Crystal	System	Theory	Mean QTAIM charge q(Se) of 4 atoms 2.3 Å from the centre of the defect [e]	Mean QTAIM charge q(Zn) of 12 atoms 3.9 Å from the centre of the defect [e]
zinc blende ZnSe	Zn vacancy, charge state -2	DFT (r2SCAN)	-0.73	0.79